Q: What does PBEsol give for monoclinic zirconium titanium palladium silicide ZrTi2PdSi4 in Pm?
A: The mean distance from Ti to its 7 nearest neighbours is 2.645 Å.